* Ta3Al2C(100)/RbSmS2(0001): r2SCAN+rVV10 (remark: this method failed a lab check: work of separation) work of separation 0.562 J m⁻²
* Hf(10-10)/CdP2(100), fit 2: r2SCAN+rVV10 (remark: this method failed a lab check: work of separation) work of separation 2.62 J m⁻²
* Pt3Fe/amorphous SiO2 gate stack: DFT (r2SCAN) (remark: a learned potential made the glass) effective gate work function φm,eff 5.11 eV, separated-electrode WF 5.38 eV, work of adhesion Wad for rigid separation 0.359 J m⁻²
* CaZn2As2(0001)/hexagonal BN(0001) interface: r2SCAN+rVV10 with HSE06 band edges valence band offset (film relative to the substrate) 2.49 eV, conduction band offset (film relative to the substrate) -1.81 eV
* tetragonal GeO2(100)/Si(100), fit 2: r2SCAN+rVV10 work of separation 1.33 J m⁻², minimum distance across the interface d_min 1.64 Å, potential step due to the interface dipole 0.993 eV
* LaSi/AlP(110) contact: DFT (r2SCAN) energy per unit interface area 0.0228 J m⁻²
* Au(100)/Ba2ZnO3(001) Schottky contact, fit 2: r2SCAN+rVV10 with HSE06 band edges (remark: this method failed a lab check: a barrier's change between two metals on one substrate) n-type barrier height 2.31 eV, p-type barrier height 2.16 eV
* TiAl3(112)/TaB2(0001): r2SCAN+rVV10 work of separation 4.26 J m⁻², minimum distance across the interface d_min 2.61 Å, contact potential difference (CPD) -0.701 eV
* K2PtCl6(111)/SnF3(111): r2SCAN+rVV10 work of separation 0.229 J m⁻², minimum distance across the interface d_min 2.54 Å, potential step due to the interface dipole -0.478 eV
* LaGa2(10-11)/IrO2(110): r2SCAN+rVV10 work of separation 3.16 J m⁻², minimum distance across the interface d_min 1.96 Å, contact potential difference (CPD) -2.33 eV
* Fm-3m HoN(100) on I41/a CaWO4(001): r2SCAN+rVV10 with HSE06 band edges (remark: 4f levels left out) valence band offset (film relative to the substrate) 4.68 eV, conduction band offset (film relative to the substrate) -0.0685 eV
* ScPt3(110)/Na2O(110) Schottky contact: r2SCAN+rVV10 with HSE06 band edges (remark: this method failed a lab check: a barrier's change between two metals on one substrate) n-type barrier height 0.450 eV, p-type barrier height 3.14 eV